Simulation summary

When lithium on the silver site in Pd<sub>5</sub>Au<sub>2</sub>Ag (space group Pbam, No. 55) (substitution level 1/4) is calculated with PET-OMat-S (machine-learned potential), the substitutional energy is -1.1 eV.
When HfSnPtSe<sub>6</sub> (space group Cm, No. 8) is calculated with HSEsol, the calculated band-gap energy is 1.5 eV.
When a neutral yttrium-on-silver antisite in Y<sub>2</sub>Pd<sub>5</sub>Ag (space group I4/mmm, No. 139) (vs. pure elements, 32 atoms/cell) is calculated with MS-PBEl (remark: doubtful: it includes the strain energy of another functional's geometry), the defect formation energy is 1.0 eV.
We ran PBEsol on the (11-20) CrZrCN surface (space group R3m, No. 160) (thickness t = 4.7 Å) (remark: not the ground state) and found that its WF is 3.6 eV.
When NiIn<sub>6</sub>Bi<sub>2</sub> (space group P-62m, No. 189) is calculated with N12 (remark: doubtful), the density of states N(E) averaged over approximately E<sub>F</sub> ± 0.2 eV is 0.423 states/eV per atom.
When the (001) surface of In2ZrCl6 (space group C2/m) (22.9 Å film) is calculated with PBEsol, the ionization potential (IP) is 6.7 eV.
We ran HSE06 on the (110) surface of WCoPt (space group Imm2) (10.9 Å film) (remark: doubtful: it includes the strain energy of another functional's geometry) and found that its surface energy per unit area is 2.5 J m-2.
When InAu<sub>2</sub>Sb (space group P4/mmm, No. 123) is calculated with MS-B86bl, the density of states N(E) averaged over approximately E<sub>F</sub> ± 0.2 eV is 0.393 states/eV per atom and the average Fermi velocity is 10.75 10⁵ m/s.
When arsenic on the nitrogen site (next to 3 In, 2 Sc and 1 Y) in ordered YSc<sub>0.5</sub>In<sub>0.5</sub>N<sub>2</sub> (space group Pmm2, No. 25) (substitution level 1/16) is calculated with PBEsol, the substitutional energy is 2.5 eV.
We ran r²SCAN on tantalum on the calcium site (next to 3 Ga, 7 In and 3 Pt) in ordered CaPtIn<sub>1.5</sub>Ga<sub>0.5</sub> (space group Cm, No. 8) (substitution level 1/8) and found that its a is 10.40 Å, its b-axis lattice constant is 4.394 Å, its unit-cell parameter c is 7.430 Å, its ⟨d⟩ from the doped site to its 13 NNs is 3.193 Å and its change in average atomic volume is -2.459 %.
We ran PBEsol on the (10-10) Cu<sub>2</sub>Si surface (space group P-62m, No. 189) (thickness t = 4.0 Å) (remark: doubtful) and found that its density of states N(E) averaged over approximately E<sub>F</sub> ± 0.2 eV is 0.494 states/eV per atom.
We ran MACE-MPA-0+D3(BJ) (machine-learned potential) on mercury on the indium site (site 2 of 3) in YSc<sub>3</sub>In<sub>3</sub>N<sub>7</sub> (space group Cm, No. 8) (substitution level 1/9) and found that its substitutional energy is 2.0 eV.